Simulation summary

r2SCAN+rVV10 run on BaLa2ZnSe5 (barium lanthanum zinc selenide) [I4/mcm] finished: mean surface energy of the equilibrium shape = 0.69 J/m², share of the equilibrium shape on its main form of face = 38 %, flatness of the equilibrium shape = 1.11, elongation of the equilibrium shape = 1, sphericity of the equilibrium shape = 0.96, formation energy of a 5 nm particle = -1.890 eV per atom
r2SCAN meta-GGA run on HfZr3C4 (hafnium zirconium carbide) [Pm-3m] finished: mean surface energy of the equilibrium shape = 1.75 J/m², share of the equilibrium shape on its main form of face = 100 %, flatness of the equilibrium shape = 1, elongation of the equilibrium shape = 1, sphericity of the equilibrium shape = 0.81, formation energy of a 5 nm particle = -0.810 eV per atom
r2SCAN+rVV10 run on Ba3Au3C16 (barium gold carbide) [Pmm2] finished: mean surface energy of the equilibrium shape = 0.68 J/m², share of the equilibrium shape on its main form of face = 74 %, flatness of the equilibrium shape = 6.9, elongation of the equilibrium shape = 1.06, sphericity of the equilibrium shape = 0.53, formation energy of a 5 nm particle = -0.071 eV per atom
r2SCAN meta-GGA run on Ti2Hg2N (titanium mercury nitride) [P-3m1] finished: mean surface energy of the equilibrium shape = 1.10 J/m², share of the equilibrium shape on its main form of face = 44 %, flatness of the equilibrium shape = 1.23, elongation of the equilibrium shape = 1, sphericity of the equilibrium shape = 0.87, formation energy of a 5 nm particle = -0.752 eV per atom